First-principles data

The reaction O-H* + TiCl4 → O-TiCl3* + HCl (first ligand exchange) on amorphous InGaZnO4 with 6.9 OH/nm² (1.16 nm² simulation cell) was studied in rev-vdW-DF2//r²SCAN+rVV10 (remark: not checked against measurements; one patch of a glass that a learned potential made), where its reaction energy ΔE, separated reactants → separated products, at the most favorable site found equals -0.90 eV.
A Ba_C center in diamond (C) was studied in HSE06 (remark: not converged with the cell's size; the host's gap may be too narrow), where its ε(2+/+) − Ev equals 1.28 eV, its Ec − ε(2+/+) equals 4.02 eV, its ε(+/0) − Ev equals 1.71 eV, its Ec − ε(+/0) equals 3.59 eV, its ε(0/-) − Ev equals 3.59 eV and its Ec − ε(0/-) equals 1.71 eV.
Within HSE06-D3(BJ)//r²SCAN+rVV10, the reaction SnH4(g) → SnH3* + H* (dissociative adsorption) at neighbouring atoms of two dimers in one row (bare Ge and bare Ge) on clean Ge(001)-(2×1) surface (2.56 nm² simulation cell) (remark: not checked against measurements) is found to have an adsorption energy before reaction, E(adsorbed) − E(separated) of -0.62 eV and a ΔE_rxn from the separated reactants to the product of -1.75 eV.
B_Si–C_Si in β-Si3N4 (space group P63/m) (charge +1, spin 1, about Cs symmetry, nucleus: Si with 4 N at 1.73 to 1.75 Å, 3.15 Å from the atom with the most spin, mean of 2 alike) was studied in DD-PBE0 on HSE06 geometries, where its Voronoi atomic spin population ρ equals 0.001 electrons.
wurtzite Al0.67Sc0.33N with 8.33% Ga on the cation sublattice ((0001)-oriented film at -3% biaxial strain, single Al28Sc16Ga4N48 special quasirandom structure, monodomain) was studied in r²SCAN+rVV10 (remark: not checked against measurements), where its e33 equals 1.42 C m⁻², its e31 equals -0.77 C m⁻², its e15 equals -0.49 C m⁻² and its e31,f equals -1.44 C m⁻².
Within rev-vdW-DF2, the reaction Ta(N(CH3)2)3(NH)* → Ta(N(CH3)2)3N* + H* on N-terminated ε-TaN(10-11) is found to have a dTS(N-H), breaking bond of 1.35 Å, an imaginary frequency of the transition state (magnitude, rigid slab) of 1473 cm^-1, a transition-state net Bader charge of the adsorbate of -0.55 e and a change in forward activation energy on including zero-point energy of -0.10 eV.
Within r²SCAN+rVV10, anatase-type TiO2 doped with 1 Ti-site Al and 1 O-site F per 8 formula units (space group Cm, lowest-energy configuration sampled, fully relaxed at zero pressure) (remark: not checked against measurements) is found to have an effective coordination number (ECN) of aluminum of 6, a max. Al displacement from ideal site of 0.03 Å, a max. O displacement from ideal site of 0.10 Å and a max. F displacement from ideal site of 0.15 Å.
Within RPBE, the Σ11 (113)[1-10] symmetric tilt grain boundary in fluorite CoSi2 (remark: not checked against measurements; may include another fault beside the boundary; a lower structure may exist) is found to have a GBE (grain boundary energy) of 0.822 J/m².
H2O(ads) on β-Mo2N(001) (Mo/N-term.) was studied in detailed balance with unit sticking on rev-vdW-DF2 (remark: this method missed its lab check on binding energies), where its base-10 logarithm of the desorption rate constant in s⁻¹ at 200 °C equals 7.2, its base-10 logarithm of the desorption rate constant in s⁻¹ at 300 °C equals 8.6 and its base-10 logarithm of the desorption rate constant in s⁻¹ at 400 °C equals 9.5.
Within scalar-relativistic ωB97M-V, an isolated system of one neutral zirconium atom and one neutral cesium atom (most stable electronic state found within the spin-unrestricted approach) (remark: unlike r2SCAN's) is found to have a twice the total spin projection (2S_z) at 0.45 Å of 3, a twice the total spin projection (2S_z) at 1.4 Å of 3, a twice the total spin projection (2S_z) at 1.5 Å of 3, a twice the total spin projection (2S_z) at 1.6 Å of 3, a twice the total spin projection (2S_z) at 2.6 Å of 3 and a twice the total spin projection (2S_z) at 2.8 Å of 3.
Within ωB97M-V//ωB97X-D3(BJ), the gas-phase dissociative electron attachment e⁻ + NbO(NH2)2 → Nb(NH2)2⁻ + O (remark: not checked against measurements) is found to have a thermochemical reaction threshold ΔE(0 K) of 7.27 eV.
an O3≡Si• dangling bond near the SiO2/Si0.75Ge0.25(001) interface, with the Si0.75Ge0.25 pseudomorphically strained to Si (3.6 Å into the amorphous SiO2 from interface 2, total charge 0, reaction: Si-F + H2O → Si-OH + HF) was studied in HSE06 + transition-state theory with a kT/h prefactor (remark: one path at one site in one model; not checked against measurements), where its log10 of the forward rate constant (s⁻¹) from the ZPE-corrected barrier at 125 °C equals -1.7 and its log10 of the forward rate constant (s⁻¹) from the ZPE-corrected barrier at 400 °C equals 4.5.
dissociative electron ionisation of an isolated Si2HCl5 molecule giving neutral SiCl3SiHCl, Cl⁺ and 2 outgoing electrons (parent molecule: pentachlorodisilane) was studied in CCSD(T)//ωB97X-D3(BJ) (remark: not checked against measurements), where its thermochemical reaction threshold ΔE(0 K) equals 17.49 eV.
MoOCl4 adsorbed on a full inhibitor layer of bis(dimethylamino)dimethylsilane (bound by SiMe2(NMe2)2 + H* → SiC4H12N* + C2H7N; 1.8 per nm²), less one molecule per cell, on amorphous Al2O3 with 7.2 OH per nm² (1.11 nm² cell) was studied in r²SCAN+rVV10 (remark: not checked against measurements; one patch of a glass that a learned potential made; the slab has a lower form), where its ΔE_ads for the molecularly adsorbed state (negative = stable) equals -1.06 eV.
antipolar orthorhombic (Pbca) ZrO2 with Gd on 6.25% of the cation sites, Ce on 3.12% of the cation sites and compensating vacancies on 1.56% of the O sites (stress-free, one quasi-random Zr29Gd2CeO63 cell) was studied in r2SCAN (remark: not checked against measurements), where its shortest pseudocubic lattice parameter equals 5.088 Å, its median of the three pseudocubic lattice parameters equals 5.150 Å and its pseudocubic long-axis length equals 5.292 Å.
An In atom (neighbours O at 2.05, 2.08, 2.14, 2.15 and 2.44 Å; nearest metal In at 3.19 Å; 3.5 Å from the defect) at an O vacancy (charge +1; the missing O was bonded to 1 In and 2 Ga; nearest metals Ga at 1.7 Å, Ga at 2.0 Å, In at 2.3 Å, In at 3.5 Å and In at 3.5 Å) in amorphous In-Ga oxide (In:Ga = 1:1) was studied in LAK on r²SCAN geometries (remark: a learned potential made the glass; this form is never the stable one in HSE06), where its spin-up minus spin-down s-electron count in the atomic PAW sphere equals 0.002 electrons, its l = 1 projected spin population in the atom's PAW augmentation sphere equals 0.001 electrons and its d component of the site-projected spin magnetisation (PAW sphere) equals 0.000 electrons.
Within r²SCAN+rVV10, initially unpassivated aluminum (111) surface with sulfur adsorbed to an areal density of 1.2 atoms/nm² (in-plane supercell area: 0.83 nm2) is found to have a Bader charge averaged over added sulfur atoms that occupy fcc hollow sites and bind 3 Al each of -1.65 e and a d_avg(S–Al) for fcc-hollow S adatoms each bound to 3 Al of 2.336 Å.
Within transition-state theory on optB88-vdW//r²SCAN+rVV10 (no better than guessing on published processes), the initial uptake of MoCl5 with no inhibitor on bare Mo(110) versus α-cristobalite SiO2(101) with 4.9 NH2 per nm² (precursor at 10 Pa) (remark: r2SCAN+rVV10 missed its lab check on sticking probabilities; first steps on ideal surfaces, not a film's selectivity; the slab has a lower form; this approach missed its lab check on selectivity; uptake on Mo(110) may be too high) is found to have a log10 of the uptake rate on Mo(110) over that on aminated cristobalite (250 °C) of 0.0, a log10 of the uptake rate on Mo(110) over that on aminated cristobalite (400 °C) of 0.0 and a log10 of the uptake rate on Mo(110) over that on aminated cristobalite (550 °C) of 0.1.
Within LAK on r²SCAN geometries, an O atom (bonded to 3 In and 1 Zn; 2.89 Å from the defect) at interstitial H (charge -1; as H on metal; nearest metals In at 1.8 Å, In at 2.5 Å, In at 2.9 Å, Zn at 3.3 Å and Zn at 3.5 Å) in amorphous multicomponent oxide with In, Ga and Zn cations in a mole ratio of 4:1:1 (remark: such values missed their lab check; a learned potential made the glass; usually not the lowest form at this charge; includes a lasting rearrangement of the glass) is found to have a ¹⁷O C_Q of -2.46 MHz.
A C atom (bonded to 3 H and N; one of 9 alike) of intact adsorbed Ta(NMe2)5 on adsorbate-free Rh(111) (θ = 1.01 nm⁻²) was studied in PBEsol ΔSCF on r²SCAN+rVV10 geometries (remark: its lab check passed, but had no case like this; at best metastable, as a reacted form is lower; the hole is probably overscreened in this small cell; a charge-transfer final state, so the main line may lie higher), where its carbon 1s electron binding energy below the Fermi level after calibration against a single experimental peak equals 285.63 eV.
An H atom (neighbours Zn at 1.67 Å (which has 3 O), In at 1.88 Å (4 O); nearest O at 2.71 and 2.73 Å) at interstitial H (charge -1; as H on metal; nearest metals Zn at 1.7 Å, In at 1.9 Å, Zn at 2.7 Å, Ga at 2.9 Å and Zn at 3.4 Å) in amorphous multicomponent oxide with In, Ga and Zn cations in a mole ratio of 1:1:2 was studied in r2SCAN (remark: such values missed their lab check, which had only other elements; a learned potential made the glass; usually not the lowest form at this charge; includes a lasting rearrangement of the glass), where its C_Q (e²qQ/h) of ²H equals 0.061 MHz and its ηQ equals 0.27.
Within HSE06, interstitial Si in hexagonal La2O3 (space group P-3m1) (with the pure elements as reservoirs) (remark: a lower state may be missing; not checked against measurements) is found to have a formation energy with the Fermi level at midgap of -0.11 eV, a most stable charge state with the Fermi level at midgap of 4 e, an E_form at the VBM (q = +4) of -10.66 eV, an E_form at the VBM (q = +2) of -3.71 eV and an E_form at the VBM (q = 0) of 4.64 eV.
The [3-31] step on the (110) surface of MoSi2 (C11b structure, unreconstructed, one layer high, from the vicinal (5 4 -3) surface with terraces 10.2 Å wide) was studied in r²SCAN+rVV10 on rescaled PBEsol geometries (remark: such dipoles came out smaller than the few measured ones), where its dipole moment per step-edge period μ_step (positive for a work function decrease) equals -0.011 D.
wurtzite GaN with 12.5% Sc on the cation sublattice (no applied stress, one quasirandom Ga42Sc6N48 supercell, single-domain homogeneous reversal by way of the h-BN-type structure) was studied in r²SCAN+rVV10, where its volume per cation at the transition state equals 22.61 Å³, its saddle-point c/a ratio equals 1.378 and its computed VBM–CBM gap (at the transition state) equals 1.96 eV.